| compound | system | functional | remark | Bader charge of Ru (ground state) [e] | Bader charge of Ru (with the core hole, counting its charge) [e] |
|---|---|---|---|---|---|
| adsorbate-free Ru(0001) | surface Ru atom (bonded to 9 Ru, and to Ru of the adsorbate; level with the adsorbate-free surface's top heavy atom) beside intact adsorbed RuCp2, coverage 0.99 per nm² | r2SCAN on r2SCAN+rVV10 geometries | partly dissociated, with a bond stretched by over 18%; at best metastable, as a reacted form is lower | 0.01 | -0.27 |